First-principles data

Mn7F16 in R-3 by r²SCAN+U shifted to the HSE06 gap → direct absorption at 589 nm 58 per μm
Ag5Fe2F12 in C2/m by r²SCAN+U shifted to the HSE06 gap → direct absorption at 589 nm 15 per μm
SrRhAsO6 in P312 by r²SCAN shifted to the HSE06 gap → direct absorption at 589 nm 14 per μm
Li2HgInF8 in I-4m2 by r²SCAN shifted to the HSE06 gap → direct absorption at 589 nm 50 per μm
Ag2PtBr8 in C2/m by r²SCAN+rVV10 shifted to the HSE06 gap → direct absorption at 589 nm 22 per μm
BaS6 in Pbca by r²SCAN+rVV10 shifted to the HSE06 gap → direct absorption at 589 nm 2.6 per μm
Cm4Po3S4 in C2/m by r²SCAN+rVV10 shifted to the HSE06 gap → direct absorption at 589 nm 26 per μm
Ho2SiAt2 in R-3m by r²SCAN+rVV10 shifted to the HSE06 gap (remark: 4f levels left out) → direct absorption at 589 nm 32 per μm
AcCoN3 in C2/m by r²SCAN shifted to the HSE06 gap → direct absorption at 589 nm 18 per μm
KAgMgCl6 in C2 by r²SCAN+rVV10 shifted to the HSE06 gap → direct absorption at 589 nm 32 per μm
NaCo2F6 in C2/m by r²SCAN+U shifted to the HSE06 gap → direct absorption at 589 nm 0.044 per μm, efficiency of an ideal solar cell 0.5 μm thick by direct absorption 1.8 %
PdAuTeO6 in C2/c by r²SCAN shifted to the HSE06 gap → direct absorption at 589 nm 13 per μm
NaLiTiS3 in P21/m by r²SCAN shifted to the HSE06 gap → direct absorption at 589 nm 10 per μm
gold(I,III) chloride in P-1 by r²SCAN+rVV10 shifted to the HSE06 gap → direct absorption at 589 nm 36 per μm
Rb4CdSb2 in R-3m by r²SCAN+rVV10 shifted to the HSE06 gap → direct absorption at 589 nm 3.8 per μm
Cs2ReO2S2 in C2/c by r²SCAN+rVV10 shifted to the HSE06 gap → direct absorption at 589 nm 12 per μm
C18H10F6 in P-1 by r²SCAN+rVV10 shifted to the HSE06 gap → direct absorption at 589 nm 18 per μm
vanadyl molybdate in Cm by r²SCAN+U+rVV10 shifted to the HSE06 gap → direct absorption at 589 nm 12 per μm, efficiency of an ideal solar cell 0.5 μm thick by direct absorption 26.4 %
Mg3MoH6 in R-3 by r²SCAN shifted to the HSE06 gap → direct absorption at 589 nm 22 per μm
C9H9Br2CuN2 in C2/m by r²SCAN+rVV10 shifted to the HSE06 gap → direct absorption at 589 nm 9.4 per μm
TlAg2PdF8 in Cmmm by r²SCAN shifted to the HSE06 gap → direct absorption at 589 nm 27 per μm
Ca2Ru3O8 in C2/m by r²SCAN shifted to the HSE06 gap → direct absorption at 589 nm 18 per μm
C24H12B2N4S4 in P-1 by r²SCAN+rVV10 shifted to the HSE06 gap → direct absorption at 589 nm 32 per μm
CrAt2 in C2/m by r²SCAN+rVV10 shifted to the HSE06 gap → direct absorption at 589 nm 3.4 per μm
Cs2AgMgF6 in P4/mmm by r²SCAN shifted to the HSE06 gap → direct absorption at 589 nm 35 per μm
K2AgUCl8 in P2/m by r²SCAN+U shifted to the HSE06 gap → direct absorption at 589 nm 5.2 per μm
CdRuTeO6 in P-31c by r²SCAN shifted to the HSE06 gap → direct absorption at 589 nm 37 per μm
Ag2V2O7 in C2/m by r²SCAN shifted to the HSE06 gap → direct absorption at 589 nm 46 per μm, efficiency of an ideal solar cell 0.5 μm thick by direct absorption 21.6 %
CsIrTeO6 in Imma by r²SCAN shifted to the HSE06 gap → direct absorption at 589 nm 44 per μm
Cs2MnInCl6 in R-3m by r²SCAN+U+rVV10 shifted to the HSE06 gap → direct absorption at 589 nm 3.5 per μm
CaYFe2O6 in Pmn21 by r²SCAN+U shifted to the HSE06 gap → direct absorption at 589 nm 22 per μm
Cs3Nb2AsSe11 in Cc by r²SCAN+rVV10 shifted to the HSE06 gap → direct absorption at 589 nm 9.8 per μm